{"formula": "gas-phase reaction SnCpMe3 → SnMe3 + Cp", "xc": "PBE0-D3(BJ)", "smallest Sn-C interatomic distance to the leaving ligand in the reactant [Å]": 2.227, "longest Sn-C bond length to the leaving ligand in the reactant [Å]": 3.627, "total Wiberg-Mayer bond order to the leaving ligand": 0.82, "relaxed bond force constant k_relaxed for the bond that dissociates [N/m]": 148, "QTAIM charge of the leaving ligand in the reactant [e]": -0.47, "vertical bond dissociation energy, electronic energy only [kJ mol⁻¹]": 289}
{"formula": "gas-phase reaction Sn(EtCp)2 → Sn(EtCp) + EtCp", "xc": "PBE0-D3(BJ)", "smallest Sn-C interatomic distance to the leaving ligand in the reactant [Å]": 2.551, "longest Sn-C bond length to the leaving ligand in the reactant [Å]": 2.878, "total Wiberg-Mayer bond order to the leaving ligand": 0.96, "QTAIM charge of the leaving ligand in the reactant [e]": -0.51, "vertical bond dissociation energy, electronic energy only [kJ mol⁻¹]": 304}
{"formula": "gas-phase reaction SnF4(C2H4) → SnF4 + C2H4", "xc": "PBE0-D3(BJ)", "remark": "a ligand is only loosely held", "smallest Sn-C interatomic distance to the leaving ligand in the reactant [Å]": 2.848, "longest Sn-C bond length to the leaving ligand in the reactant [Å]": 2.852, "total Wiberg-Mayer bond order to the leaving ligand": 0.23, "QTAIM charge of the leaving ligand in the reactant [e]": 0.14, "vertical bond dissociation energy, electronic energy only [kJ mol⁻¹]": 64}